DFT results

Compound  Space group  Case  Method  Result
Bi$_4$SiSnZn$_2$  I-4  -  r²SCAN  formation energy per atom 0.13 eV per atom
Cd3MgO  Pm-3m  -  HSE06  theoretical VBM–CBM gap 0.00 eV
C$_6$H$_6$O$_7$  P2$_1$2$_1$2$_1$  1.5 GPa  DD-r²SCANH  theoretical smallest valence-to-conduction band gap at the same k-point 8.801 eV
Ge$_2$O$_6$Ti  P-31m  -  HSE06  theoretical VBM–CBM gap 3.73 eV